First-principles data

[r2SCAN+rVV10] hydroxyl-covered (0001) face of alpha-Al2O3 bearing 15.3 bridged OH groups per square nanometre, Cl atom (bonded to Al; accepting an H bond from O; Cl-Al 2.19 Å; one of 3 alike) of intact adsorbed Al2Cl6, coverage 0.73 per nm² (remark: partly dissociated, with a bond stretched by over 18%): H···acceptor distance of the hydrogen bond accepted from O = 2.28 Å, height along the surface normal, measured from the adsorbate-free slab's topmost heavy atom = 2.6 Å